Calculated properties

Compound & Case & Theory & Remark & Core-level Hf 4f7/2 binding-energy shift (relative to the substrate's own line) [eV] \\
\hline
bare m-HfO₂(1̄11) surface & surface Hf atom (bonded to 6 O, and to O of the adsorbate; 1.4 Å below the adsorbate-free surface's top heavy atom) beside intact adsorbed MoO2Cl2, at a coverage of 0.76/nm² & PBEsol ΔSCF on r2SCAN+rVV10 geometries & its lab check passed, but had no case like this; less sure for a transition metal in a compound & -0.06 \\